DFT results

formula, symmetry, functional, E_CNL − EV [eV]
chalcopyrite MgSiAs2, "I-42d, No. 122", an estimate of the branch point (r2SCAN+rVV10), 0.54
CdIn2GeN4, I-42m, an estimate of the branch point (r2SCAN), 1.44
Zn3TeSe2, "Cc, No. 9", an estimate of the branch point (r2SCAN), 1.02
Ga4SiO8, "C2/m, No. 12", an estimate of the branch point (r2SCAN), 3.02
MgZn4Se5, "I-4, No. 82", an estimate of the branch point (r2SCAN), 1.45
Sr3Ga2O6, R3, an estimate of the branch point (r2SCAN), 2.68
Ba6SbP3, "P2_1/m, No. 11", an estimate of the branch point (r2SCAN+rVV10), 0.28
SrGa2Si2O8, "Pnma, No. 62", an estimate of the branch point (r2SCAN), 3.37